Computed values

[PET-OMAD-S (machine-learned potential)] VWPd4 (P4/mmm), (110) face, 5.8 Å thin film: surface energy σ = 2.23 J/m^2
[rev-vdW-DF2] rock-salt thorium monocarbide (Fm-3m), (001) face, 13.2 Å thin film (remark: doubtful: it includes the strain energy of another functional's geometry): surface energy σ = 1.15 J/m^2
[r2SCAN+SOC] Ir5Pt (P4/mmm), (110) face, 7.7 Å thin film (remark: doubtful: it includes the strain energy of another functional's geometry): surface energy σ = 2.92 J/m^2
[LDA+U] SrGeV2O8 (C2/m), (100) surface, 8.4 Å film (remark: doubtful: it includes the strain energy of another functional's geometry): surface energy σ = 1.93 J/m^2
[DFT (LDA)] Ta2WC3 (I4/mmm), (001) surface, 6.6 Å film (remark: doubtful: it includes the strain energy of another functional's geometry): surface energy σ = 1.89 J/m^2
[PET-OMAD-S (machine-learned potential)] W2RuSe4 (P-1), (100) face, 13.1 Å thin film: surface energy σ = 0.32 J/m^2
[hybrid DFT (HSE06)] SiN2 (Pa-3), (110) surface, 4.7 Å film: surface energy σ = 4.91 J/m^2
[DFT-PBEsol] cobalt phosphosulfide (CoPS) (P21/c), (110) face, 11.3 Å thin film: surface energy σ = 1.89 J/m^2
[PET-OMat-S (machine-learned potential)] In4AlP2Sb3 (Imm2), (010) face, 6.6 Å thin film: surface energy σ = 0.47 J/m^2
[DFT-PBEsol] CrIr2 (Cmcm), (001) face, 8.5 Å thin film: surface energy σ = 2.96 J/m^2
[SevenNet-l3i5 (machine-learned potential)] Ir2Al8Ge (C2/m), (010) face, 7.1 Å thin film: surface energy σ = 1.22 J/m^2
[hybrid DFT (HSE06)] LiSbS (P21/m), (010) face, 10.9 Å thin film (remark: doubtful: it includes the strain energy of another functional's geometry): surface energy σ = 0.48 J/m^2